Calculated properties

At the r2SCAN+rVV10 level, monolayer ZrNCl on IrO2(110) shows an unrelaxed work of separation W_sep of 0.348 J m-2, a vertical separation dz at the interface of 2.31 angstrom, a work function Φ of the contact of 5.99 eV and a vacuum-level shift ΔE_vac upon sheet adsorption of -0.225 eV.
According to DFT (r2SCAN), the (331) surface of Tl2Ge2O7 [Fd-3m] (remark: may be polar) has a surface formation energy of 1.19 J m-2.
According to r2SCAN+rVV10, LiBr(100) on a GaP(100) substrate has a work of separation per unit area of 0.541 J m-2, a minimum interfacial distance of 2.67 angstrom and an interface dipole potential step ΔV of -0.575 eV.
At the DFT (r2SCAN) level, LiPaN₂ [No. 10] shows a magnetic moment per atom of 0.00 μB per atom.
At the r2SCAN+rVV10 with HSE06 band edges level, TbAs(100) on top of cubic ZnS(110) (remark: this method failed a lab check: a barrier's change between two metals on one substrate; 4f levels left out) shows a Schottky barrier to the conduction band of 1.52 eV and a Schottky barrier to the valence band of 1.89 eV.
At the r2SCAN+rVV10 with HSE06 band edges level, a BaO(100)/CaF₂(111) stack shows a valence band offset of BaO with respect to CaF₂ of 4.70 eV and a conduction band offset of BaO with respect to CaF₂ of -1.57 eV.
According to r2SCAN+rVV10 with HSE06 band edges, a NbBO₄(110)/SrSb₂O₆(11-20) stack has a valence band offset of NbBO₄ with respect to SrSb₂O₆ of 0.731 eV and a conduction band offset of NbBO₄ with respect to SrSb₂O₆ of 0.179 eV.
At the r2SCAN+rVV10 level, F-43m AlSb(110) on Fm-3m Mg2Ge(110) shows a work of separation per unit area of 1.55 J m-2, a minimum interfacial distance of 2.52 angstrom and an interface dipole potential step ΔV of 0.603 eV.
At the r2SCAN+rVV10 with HSE06 band edges level, monolayer GaS on NbS2 (remark: this method failed a lab check: a barrier's change between two contacts, against spectra) shows a Schottky barrier to the conduction band of 2.42 eV and a Schottky barrier to the valence band of 0.858 eV.
At the r2SCAN+rVV10 level, Fm-3m Cu(110) on F-43m AlSb(110) shows a minimum interfacial distance of 2.47 angstrom and an interface dipole potential step ΔV of 0.157 eV.
According to r2SCAN+rVV10 with HSE06 band edges, a cubic CdSe(110)/SnSe(010) (Cmcm) stack, coincidence cell 2 has a valence band offset of CdSe with respect to SnSe of -1.36 eV and a conduction band offset of CdSe with respect to SnSe of -0.462 eV.
According to HSE06+SOC, the InₓGa₁₋ₓAs (x = 0.6875)/In₀.₆₈₇₅Al₀.₃₁₂₅As₀.₁₂₅P₀.₈₇₅ heterojunction, pseudomorphic on In₀.₇₅Al₀.₂₅As(001) has a conduction band offset of In₀.₆₈₇₅Al₀.₃₁₂₅As₀.₁₂₅P₀.₈₇₅ with respect to In₀.₆₈₇₅Ga₀.₃₁₂₅As of 0.776 eV, a valence band offset of In₀.₆₈₇₅Ga₀.₃₁₂₅As with respect to In₀.₆₈₇₅Al₀.₃₁₂₅As₀.₁₂₅P₀.₈₇₅ of 0.345 eV, a calculated bandgap of In₀.₆₈₇₅Ga₀.₃₁₂₅As of 0.405 eV and a calculated bandgap of In₀.₆₈₇₅Al₀.₃₁₂₅As₀.₁₂₅P₀.₈₇₅ of 1.53 eV.
According to HSE06+SOC, the InₓGa₁₋ₓAs (x = 0.5625)/Al₀.₆₈₇₅Ga₀.₃₁₂₅As₀.₃₇₅Sb₀.₆₂₅ heterojunction, pseudomorphic on InP(001) has a conduction band offset of Al₀.₆₈₇₅Ga₀.₃₁₂₅As₀.₃₇₅Sb₀.₆₂₅ with respect to In₀.₅₆₂₅Ga₀.₄₃₇₅As of 1.04 eV, a valence band offset of In₀.₅₆₂₅Ga₀.₄₃₇₅As with respect to Al₀.₆₈₇₅Ga₀.₃₁₂₅As₀.₃₇₅Sb₀.₆₂₅ of -0.247 eV, a calculated bandgap of In₀.₅₆₂₅Ga₀.₄₃₇₅As of 0.601 eV and a calculated bandgap of Al₀.₆₈₇₅Ga₀.₃₁₂₅As₀.₃₇₅Sb₀.₆₂₅ of 1.39 eV.
At the r2SCAN+rVV10 with HSE06 band edges level, a KF(100)/GdNbO₄(110) stack (remark: 4f levels left out) shows a valence band offset of KF with respect to GdNbO₄ of -2.64 eV and a conduction band offset of KF with respect to GdNbO₄ of 0.576 eV.
At the r2SCAN+rVV10 level, hexagonal GaN(0001)A on a ZrS₂(0001) substrate shows a work of separation per unit area of 1.36 J m-2, a minimum interfacial distance of 1.68 angstrom and an interface dipole potential step ΔV of -0.750 eV.
According to DFT (r2SCAN), In₂AsP(001) covered by Y has an interface energy of -3.67 J m-2.